Calculated properties

1. CuHg2InSe4 in I-4, No. 82, (001) in-plane biaxial strain of +1%: PBEsol (remark: without LO-TO splitting) highest optical phonon frequency at Γ 206 cm⁻¹
2. Cs2Li4Br5Cl in I-42m, No. 121: LDA (remark: without LO-TO splitting) highest optical phonon frequency at Γ 427 cm⁻¹
3. HfPdGe2 in P4/mmm, No. 123: SevenNet-0 (machine-learned potential) (remark: without LO-TO splitting) highest optical phonon frequency at Γ 176 cm⁻¹
4. BaO3 in Aea2: PBE0+SOC (remark: without LO-TO splitting) highest optical phonon frequency at Γ 967 cm⁻¹